Calculated properties

We ran DD-PBE0 on HSE06 geometries on the Fe_Ga–As_N complex in GaN (charge +2, spin 5/2, about Cs symmetry, nucleus: Ga with 4 N at 1.95 to 1.96 Å, 5.81 Å from the atom with the most spin) (remark: a state with opposed spins is lower; not HSE06's ground state) and found that its e²qQ/h for ⁶⁹Ga is 3.95 MHz and its spin-up minus spin-down electron count in the atom's Voronoi cell is -0.001 electrons.
We ran PBEsol on HSE06 geometries on the Vac_O–Li_Ga complex in β-Ga₂O₃ [C2/m, No. 12] (charge +2, spin 1, on the Ga site with 4 O at a mean 1.84 Å and the O site with 3 Ga at a mean 1.91 Å, about Cs symmetry, nucleus: Ga with 4 O at 1.83 to 1.87 Å, 3.31 Å from the atom with the most spin, mean of 2 alike) and found that its e²qQ/h for ⁶⁹Ga is 17.9 MHz and its spin-up minus spin-down electron count in the atom's Voronoi cell is -0.001 electrons.